First-principles data

* Al1 Sb1 (No. 119), (100) facet, 5.5 Å film: DFT-LDA density of states N(E) averaged over approximately E_F ± 0.2 eV 0.321 states/eV per atom
* TiAl (C2/m): GGA-PBEsol density of states N(E) averaged over approximately E_F ± 0.2 eV 0.652 states/eV per atom, mean carrier speed at the Fermi energy 3.334 10⁵ m/s
* ε-Cu3Sn (Pmmn), (100) surface, 4.3 Å film: PBEsol+D3(BJ) density of states N(E) averaged over approximately E_F ± 0.2 eV 0.510 states/eV per atom
* orthorhombic FeTe2, (001) facet, 5.8 Å film: GGA-PBEsol (remark: doubtful) density of states N(E) averaged over approximately E_F ± 0.2 eV 1.283 states/eV per atom
* CoNi2Si6 (I4/mmm), (100) surface, 3.8 Å film: DFT-LDA density of states N(E) averaged over approximately E_F ± 0.2 eV 0.437 states/eV per atom
* MnP-type ZrTe: DFT-LDA density of states N(E) averaged over approximately E_F ± 0.2 eV 0.404 states/eV per atom
* ordered W0.5Mo0.5GeSi (No. 38): GGA-PBE density of states N(E) averaged over approximately E_F ± 0.2 eV 0.155 states/eV per atom
* Hf1 Mo1 N2 (No. 187), (11-20) facet, 8.9 Å film: r2SCAN meta-GGA density of states N(E) averaged over approximately E_F ± 0.2 eV 0.581 states/eV per atom
* body-centered cubic K: r2SCAN meta-GGA density of states N(E) averaged over approximately E_F ± 0.2 eV 0.674 states/eV per atom, mean carrier speed at the Fermi energy 9.057 10⁵ m/s
* Ge2 Mn1 Ni2 (No. 63), (001) facet, 4.8 Å film: r2SCAN meta-GGA (remark: doubtful) density of states N(E) averaged over approximately E_F ± 0.2 eV 1.092 states/eV per atom
* Co (Fm-3m), (001) surface, 7.0 Å film: GGA-PBE density of states N(E) averaged over approximately E_F ± 0.2 eV 1.248 states/eV per atom, degree of spin polarisation around E_F -76.35 %, maximum atom-resolved spin moment 1.865 Bohr magnetons
* ZrTiSi2 (Pmc21), (010) surface, 10.3 Å film: GGA-PBE density of states N(E) averaged over approximately E_F ± 0.2 eV 0.693 states/eV per atom
* RuNiAl2 (P4/mmm): GGA-PBE density of states N(E) averaged over approximately E_F ± 0.2 eV 0.351 states/eV per atom, mean carrier speed at the Fermi energy 5.304 10⁵ m/s
* Li2 Pt1 Sb1 (No. 216): AM05 density of states N(E) averaged over approximately E_F ± 0.2 eV 0.314 states/eV per atom, mean carrier speed at the Fermi energy 8.103 10⁵ m/s
* Pd1 Pt1 (No. 129), (100) facet, 4.1 Å film: DFT-LDA density of states N(E) averaged over approximately E_F ± 0.2 eV 2.516 states/eV per atom
* WAl12 (Im-3), (001) surface, 3.8 Å film: GGA-PBEsol (remark: doubtful) density of states N(E) averaged over approximately E_F ± 0.2 eV 0.652 states/eV per atom